## NiPtO3(0 0 1) (C2/m)
r2SCAN+U results
remark: may be polar
surface energy per unit area: 1.25 J m-2

## GaSiAs(2 0 1) (P2_12_12_1)
r2SCAN results
surface energy per unit area: 0.72 J m-2

## Ba2WO5 (Pnma), temperature: 300
Boltzmann equation in PET-MAD, on a structure that the potential relaxed and DFT didn't results
orientationally averaged κph at T = 300 K from the BTE with MLIP force constants: 1.71 W/m·K
lattice thermal conductivity (LTC) along the highest-LTC direction, MLFF-based BTE, 300 K: 2.42 W/m·K
smallest principal value of the MLIP-based BTE lattice thermal conductivity tensor at 300 K: 1.31 W/m·K
κph anisotropy ratio (max/min, 300 K, MLFF + BTE): 1.84
directionally averaged lattice thermal conductivity κL of the isotopically pure crystal at 300 K from the phonon BTE with an ML potential: 1.71 W/m·K
mean frequency-normalised phonon linewidth at 300 K from MLIP-based Boltzmann transport: 3.57 %

## Ca2AgO3 (P-1), gap: HSE06, wavelength: 589, thickness: 30
r2SCAN with independent particles and HSE06's gap results
spread in the absorption edge across light polarizations: 1.06 eV
absorption coefficient at 589 nm: 53.99 per μm
theoretical maximum solar cell efficiency for a film 30 nm thick: 15.8 %
ion-clamped dielectric constant within the independent-particle approximation (IPA): 5.78

## Ti4N3 (I4/mmm)
r2SCAN results
total magnetic moment per atom: 0.00 Bohr magnetons per atom

## CaPbLuTaO6(0 0 1) (P2_1)
r2SCAN results
surface energy per unit area: 0.78 J m-2

## RbBaYSe3 (C2/m)
Meep, on r2SCAN with the gap of HSE06 results
wire grid polarizer contrast ratio at 193 nm: 34.6 dB
wire-grid polarizer transmittance at 193 nm: 27 %

## LaAgHf2N4(01-11) (P-3m1)
r2SCAN results
surface energy per unit area: 1.10 J m-2

## Bi2MgB4O10 (P2_1/c)
HSE06 results
theoretical electronic band gap: 4.16 eV

## Ge2Nb2N5 (P6_3/mmc)
r2SCAN results
calculated density: 6.37 g/cc
decomposition energy ΔEd (compound minus competing phases): 57 meV per atom
atomization energy per atom: 5.61 eV/atom
total density of states (TDOS) at EF: 0.23 per eV per atom

## IrGe2 (Fm-3m)
r2SCAN+rVV10 results
ωp,a: 6.37 eV
plasma frequency along the b axis: 6.37 eV
unscreened plasma frequency along c: 6.37 eV
maximum directional plasma frequency ωp,max: 6.37 eV

## titanium(II) fluoride (TiF2) (P6_3/mmc)
r2SCAN results
theoretical Kane energy parameter of the lowest vertical band-to-band transition: 1.00 eV
theoretical offset of the absorption edge above Eg: 0.03 eV

## wurtzite lithium fluoride (P6_3mc)
r2SCANh results
formation energy from the elements: -3.17 eV/atom
experimental value: LiF (Fm-3m): formation enthalpy = -617 kJ/mol (298 K)

## Na7BiMg2HgTeO12 (P2), temperature: 300
Boltzmann equation in r2SCAN results
avg. lattice thermal conductivity (LTC) at 300 K with the r2SCAN meta-GGA: 2.27 W/m·K
mean fractional phonon linewidth ⟨Γ/ω⟩ at T = 300 K from r²SCAN: 2.9 %
proportion of κL due to wave-like phonon tunnelling at 300 K (Boltzmann equation, r2SCAN): 18.51 %

## MnCu3(1 1 6) (I4/mmm)
r2SCAN results
work function: 4.43 eV

## inverse Heusler Fe2CoSi(1 1 0) (F-43m)
r2SCAN results
work function: 4.78 eV